{"compound": "monoclinic (P21/c) HfO2 with Co on 6.25% of the cation sites and compensating vacancies on 3.12% of the O sites", "system": "stress-free, one quasi-random Hf30Co2O62 cell", "method": "HSE06 on r²SCAN+rVV10 geometries", "remark": "not checked against measurements", "energy relative to the polar Pca21 phase [meV per formula unit]": -74.1}
{"compound": "alpha-quartz SiO₂", "system": "Mg–N complex (Mg_Si–N_O), charge +2, spin 1/2, about C1 symmetry, nucleus: Mg with 4 O at 1.82 to 2.14 Å, part of the defect, 2.88 Å from the atom with the most spin", "method": "PBEsol on HSE06 geometries", "net spin on the atom (in its Voronoi cell) [electrons]": 0.006}
{"compound": "Rh(CH₂CHCH₂)₂(CH₂CCH₂)* decomposition to Rh(CH₂CHCH₂)₂* + CH₂CCH₂* on an Si-terminated MnP-type RhSi(011) slab with axes labelled so that b < a < c", "method": "harmonic transition-state theory on r²SCAN+rVV10//rev-vdW-DF2", "remark": "the same calculation in rev-vdW-DF2 missed its lab check on barriers", "log10 of the forward rate constant in s⁻¹ (200 °C)": 4.6, "log10 of the forward rate constant in s⁻¹ (300 °C)": 6.0, "log10 of the forward rate constant in s⁻¹ (400 °C)": 6.9, "log10 of the backward rate constant in s⁻¹ (300 °C, per site at unit coverages)": 0.5}
{"compound": "the reaction CCH2CH2C* + O* → CCH2CHC* + OH* on Ru(0001)", "method": "optB88-vdW//rev-vdW-DF2", "remark": "the same calculation in rev-vdW-DF2 missed its lab check", "activation barrier from the separately adsorbed reactants [eV]": 1.62}
{"compound": "the reaction MoO2Br2* + Al* → MoO2Br* + AlBr* on Mo(111)", "method": "rev-vdW-DF2", "remark": "this method puts whole depositions too far uphill", "reaction energy (each species adsorbed separately) [eV]": -0.09}
{"compound": "low-density a-InGaZnO₄ model with ρ = 4.75 g·cm⁻³", "system": "O atom (bonded to 2 Ga and 1 Zn; 3.62 Å from the defect) at interstitial H (charge -1; as a hydroxyl; nearest metals Zn at 2.6 Å, Zn at 2.6 Å, In at 2.7 Å, Ga at 2.8 Å and Ga at 3.1 Å)", "method": "LAK on r²SCAN geometries", "remark": "such values missed their lab check; a learned potential made the glass; metals trap two of the electrons, and in HSE06 such forms are almost never as stable as charge +1", "quadrupole coupling C_Q of ¹⁷O [MHz]": 4.58}
{"compound": "phosphorus-doped oxide (PSG) with 1 P per 8 Si (Si₃₂P₄O₇₄ cell)", "system": "reaction P-O + HF → P-F + H-O of one molecule with one P-O bond, single reaction site picked for a low TS: breaking bond 1.58 Å, first shell of attacked P 4 O, first shell of leaving O 2 P, angle at leaving atom 132°", "method": "r²SCAN+rVV10", "remark": "the glass is a bond-switching model", "theoretical gap of the cell at Γ (before the molecule comes) [eV]": 5.77, "theoretical gap of the cell at Γ (in the product) [eV]": 5.63}
{"compound": "an isolated pair of neutral Lu and Ir atoms", "system": "lowest electronic state found, head-on collision, by centre-of-mass energy", "method": "scalar-relativistic PBE0", "remark": "not checked against measurements", "distance of closest approach (at 300 eV) [Å]": 0.977, "distance of closest approach (at 1000 eV) [Å]": 0.756, "distance of closest approach (at 3000 eV) [Å]": 0.577}
{"compound": "amorphous oxide with a metal composition of In:Ga:Zn = 1:3:2", "system": "O atom (bonded to 1 Ga and 2 Zn; to 1 In, 1 Ga and 2 Zn without the defect; 2.64 Å from the defect) at interstitial H (charge +1; as a hydroxyl; nearest metals Zn at 2.4 Å, Zn at 2.5 Å, In at 2.6 Å, Zn at 2.7 Å and Zn at 3.0 Å)", "method": "DFT (r2SCAN)", "remark": "such values missed their lab check; a learned potential made the glass", "quadrupole coupling C_Q of ¹⁷O [MHz]": 4.52, "field-gradient asymmetry η": 0.47}
{"compound": "bare GaAs(110)", "system": "etch step Cl2(g) → Cl (on 1 As) + Cl (on 1 Ga) (Cl2 breaking its Cl-Cl bond), 1.35 nm² cell", "method": "HSE06-D3(BJ)//r²SCAN+rVV10", "remark": "not checked against measurements", "reaction energy (from the separated reactants to the product) [eV]": -2.91}
{"compound": "H₂O adsorbate on a clean amorphous HfO₂ substrate", "system": "coverage 0.84 per nm², reacted: split into OH (on Hf) and H (on O), 1 O-H bond opened", "method": "HSE06-D3//r²SCAN+rVV10", "remark": "not checked against measurements; one small patch, and a learned potential made the glass; other products may be lower", "reactive adsorption energy from the gas (negative if exothermic) [eV]": -1.82}
{"compound": "holes self-trapped as a peroxide in the +2 charge state in amorphous indium gallium oxide (In:Ga atomic ratio 1:5)", "system": "on atoms within a few Å of an O site at the VBM, initial O–Ga bond lengths 1.84, 1.89 and 1.95 Å, EF at the CBM, relative to the pristine film", "method": "DD-PBE0", "remark": "a learned potential made the glass; not checked against measurements, and a related check on crystals missed; one site in one model", "formation energy (charge +2) [eV]": 5.02}
{"compound": "the gas-phase reaction Mo(CO)5 + Si(OH)(NH2)3 → MoH(OSi(NH2)3)(CO)5", "system": "second reactant: a molecular model of a silanol on nitride; surface modeled: silicon nitride", "method": "ωB97X-D3(BJ)", "remark": "the pair has a much lower bound form, so the molecule may stay on the site instead; the product's new H bridges the metal and a ligand's carbon", "reaction entropy at 298 K and 1 bar [J/(mol K)]": -177.0, "zero-point contribution to the reaction enthalpy [kJ/mol]": -4.9}
{"compound": "Si(110) slab with H atoms on the remaining surface sites", "system": "band of the Si-H stretch of SiH bonded to three Si (2 modes per cell) at the reacting site after the step SiH2Cl2(g) → SiH2Cl* + Cl* (at two bonded surface atoms (bare Ge and bare Ge)), computational cell 1.3 nm² in area", "method": "rev-vdW-DF2", "remark": "the product may have lower forms", "harmonic wavenumber (intensity-weighted mean) [cm-1]": 2107}
{"compound": "amorphous-phase Ga₂O₃", "system": "Ga atom (bonded to 4 O at 1.82 to 1.91 Å) (the lower in coupling of 2 such), non-defective cell, melt-quench realization 2", "method": "LAK on r²SCAN geometries", "remark": "such values missed their lab check; a learned potential made the glass", "quadrupole coupling C_Q of ⁷¹Ga [MHz]": 12.6}
{"compound": "fcc Ir", "space_group": "Fm3̄m", "system": "Bᵢ migration, path: the lowest for long-range travel", "method": "RPBE", "migration barrier [eV]": 2.22}